Computed values

Task: estimate the r²SCAN result for TiV3Pd12 [P4/mmm, No. 123].
Answer: theoretical band gap 0.00 eV

Q: What does HSE06 give for Ba4Sb6O19 [I23, No. 197]?
A: The theoretical band gap is 2.78 eV.

Q: What does HSE06 give for NaInP2O7 [P21/c]?
A: The theoretical band gap is 5.94 eV.

Task: estimate the HSE06 result for cubic lithium bismuthide [Fm-3m, No. 225].
Answer: theoretical band gap 0.80 eV
Measurements on Li3Bi (Fm-3m) find a band gap of 0.7 eV (thermal gap).

Task: estimate the HSE06 result for RbRh4O8 [C2/m].
Answer: theoretical band gap 0.13 eV

Q: What does HSE06 give for MgTe3O8 [C2/c]?
A: The theoretical band gap is 3.53 eV.

Task: estimate the HSE06 result for La3BeInS7 [P63, No. 173].
Answer: theoretical band gap 2.58 eV

Task: estimate the HSE06 result for RbKSnBr4 [I4mm].
Answer: theoretical band gap 1.48 eV